Q: What does OFR2 give for AlRh₂Nb [P4/mmm]?
A: The enthalpy of formation is -0.77 eV atom⁻¹.

Q: What does r2SCAN+SOC give for ordered Mg₀.₆Hg₀.₄Te [R3m] (remark: doubtful: it includes the strain energy of another functional's geometry)?
A: The enthalpy of formation is -0.71 eV atom⁻¹.

Task: estimate the SevenNet-l3i5 (machine-learned potential) result for CsTaO3 [Cmmm].
Answer: enthalpy of formation -2.45 eV atom⁻¹

Task: estimate the rVV10 result for W₃Te₅S [Cm].
Answer: enthalpy of formation -0.11 eV atom⁻¹

Q: What does LDA give for LaBiO2Se [P21/m]?
A: The enthalpy of formation is -2.08 eV atom⁻¹.

Task: estimate the BLYP result for ZnRhZr₂ [Fm3̄m] (remark: doubtful: it includes the strain energy of another functional's geometry).
Answer: enthalpy of formation -0.46 eV atom⁻¹

Task: estimate the PET-OMAD-S (machine-learned potential) result for Sn₂PbHgS₃Se [Pm].
Answer: enthalpy of formation -0.37 eV atom⁻¹

Q: What does GGA-PBEsol give for CdSbP [I2₁2₁2₁]?
A: The enthalpy of formation is 0.00 eV atom⁻¹.

Q: What does r2SCAN+D3(BJ)-ATM give for K2LiScI6 [I4/m] (remark: doubtful: it includes the strain energy of another functional's geometry)?
A: The enthalpy of formation is -1.73 eV atom⁻¹.

Task: estimate the LDA result for SnHf₂Se₄Te₂ [C2/m] (remark: doubtful: it includes the strain energy of another functional's geometry).
Answer: enthalpy of formation -0.75 eV atom⁻¹

Q: What does GGA-PBEsol give for PtV₄ [C2/m]?
A: The enthalpy of formation is -0.28 eV atom⁻¹.

Q: What does PET-OMat-S (machine-learned potential) give for Ga₄InAlP₂Sb₄ [Cm]?
A: The enthalpy of formation is -0.14 eV atom⁻¹.

Task: estimate the SevenNet-0 (machine-learned potential) result for Zr4Ag3In [P4/mmm].
Answer: enthalpy of formation -0.12 eV atom⁻¹

Q: What does AM05 give for TlLiKSb [R3m]?
A: The enthalpy of formation is -0.38 eV atom⁻¹.

Task: estimate the MS0 result for Th3Te3H3IBr2 [Cm] (remark: doubtful: it includes the strain energy of another functional's geometry).
Answer: enthalpy of formation -1.24 eV atom⁻¹

Task: estimate the r²SCAN result for Ti2Mg [Cmcm].
Answer: enthalpy of formation 0.19 eV atom⁻¹

Task: estimate the PBEsol+SOC result for VMoSi [P4/nmm] (remark: doubtful: it includes the strain energy of another functional's geometry).
Answer: enthalpy of formation -0.42 eV atom⁻¹

Q: What does GGA-PBEsol give for AgGa₅S₈ [F4̄3m]?
A: The enthalpy of formation is -0.58 eV atom⁻¹.

Q: What does r²SCAN give for ordered SiSbTe₀.₅Se₂.₅ [P1] (remark: doubtful: it includes the strain energy of another functional's geometry)?
A: The enthalpy of formation is -0.33 eV atom⁻¹.

Q: What does r²SCAN give for Zr₄SiC₂P [P6̄m2]?
A: The enthalpy of formation is -1.07 eV atom⁻¹.

Task: estimate the HSE result for fluorite-type PtSn2 [Fm-3m].
Answer: enthalpy of formation -0.53 eV atom⁻¹

Q: What does optB88-vdW give for La4N2S3 [C2/c] (remark: doubtful: it includes the strain energy of another functional's geometry)?
A: The enthalpy of formation is -2.14 eV atom⁻¹.

Task: estimate the vdW-DF-cx result for WNb₂ZrS₈ [P3m1] (remark: doubtful: it includes the strain energy of another functional's geometry).
Answer: enthalpy of formation -1.25 eV atom⁻¹

Q: What does GGA-PBEsol give for ordered In₀.₇₅Al₀.₂₅Sb₀.₂₅As₀.₇₅ [R3m]?
A: The enthalpy of formation is -0.19 eV atom⁻¹.

Q: What does r²SCAN give for TiAg₂Li₂Se₄ [C222]?
A: The enthalpy of formation is -0.83 eV atom⁻¹.

Q: What does HSE give for BeTe [F-43m] (remark: doubtful: it includes the strain energy of another functional's geometry)?
A: The enthalpy of formation is -0.49 eV atom⁻¹.

Task: estimate the WC result for InGaOs [I4mm] (remark: doubtful: it includes the strain energy of another functional's geometry).
Answer: enthalpy of formation 0.17 eV atom⁻¹

Task: estimate the r²SCAN result for SnCSi [Imm2].
Answer: enthalpy of formation 0.58 eV atom⁻¹

Task: estimate the RPA@r2SCAN result for CuTa₃ [P4/mmm].
Answer: enthalpy of formation 0.09 eV atom⁻¹

Task: estimate the LDA result for Cs2SrCd2S4 [C2/m] (remark: doubtful: it includes the strain energy of another functional's geometry).
Answer: enthalpy of formation -1.28 eV atom⁻¹

Task: estimate the rSCAN result for Ti2Mo2CN3 [Imm2] (remark: doubtful: it includes the strain energy of another functional's geometry).
Answer: enthalpy of formation -0.99 eV atom⁻¹

Task: estimate the AM05 result for RuCo2Ga3 [P4/mmm] (remark: doubtful: it includes the strain energy of another functional's geometry).
Answer: enthalpy of formation -0.32 eV atom⁻¹